DFT results

rhombohedral Cs₂LiScCl₆ (space group R-3m, no. 166), Cl vacancy (V(Cl)), 18h position, fractional coordinates 0.16, 0.84, 0.46, optimal growth conditions for forming this defect by r2SCAN+rVV10 with HSE06 band edges => charge-state +1 formation energy (EF at the VB maximum) -3.65 eV, charge-state 0 formation energy (EF at the VB maximum) 0.93 eV
tetragonal AgZn₂AlTe₄ (001) surface (space group I-42m, no. 121), outermost layer half a layer of Zn, subsurface 2 Te by r2SCAN+rVV10 => specific surface energy 0.48 J m-2
GeAs4Se7 (space group P-3m1), (0001) surface, ending in Se over As, Se and Ge, from the bulk band edges by HSE06 => electron affinity χ 4.53 eV
orthorhombic Ag₂InSbS₄ (010) surface (space group Pmn2₁, no. 31), outermost layer Ag₂S₂, subsurface Sb by r2SCAN+rVV10 => half the trace of the surface stress tensor (tensile positive) 0.4 N/m
SnVO2 (space group C2/m) by r2SCAN+U => V/N 13.6 Å³/atom
tetragonal La₃Cr₂N₆ (001) surface (space group I4/mmm, no. 139), outermost layer N, subsurface La by r2SCAN => specific surface energy 0.85 J m-2
hexagonal yttrium trifluoride (space group P6₃/m, no. 176), Zr-on-Y substitution (Zr(Y)) by r2SCAN with HSE06 band edges => (2-/3-) charge transition level above the VBM 9.96 eV, (2-/3-) charge transition level below the CBM 0.47 eV
orthorhombic Sr₅Al₂As₆ (041) surface (space group Pbam, no. 55), outermost layer Al, subsurface As, from the bulk band edges by r2SCAN+rVV10 => ionization potential (IP) 3.62 eV
T2-MgAl2C2 (space group P-3m1), (0001) surface, ending in Al over C by r2SCAN => specific surface energy 1.36 J m-2
cubic Li₃Au (110) surface (space group Fm-3m, no. 225), outermost layer Li₃Au, subsurface Li₃Au by r2SCAN => half the trace of the surface stress tensor (tensile positive) 0.1 N/m
La3Si6N11 (space group P4bm), (111) surface, ending in half a plane of N over 2 La, from the bulk band edges by r2SCAN => electron affinity χ 0.91 eV
monoclinic IrVO₅ (space group C2/c, no. 15), neutral vanadium vacancy (Vac(V)), V-rich limit by r2SCAN => energy of formation 10.93 eV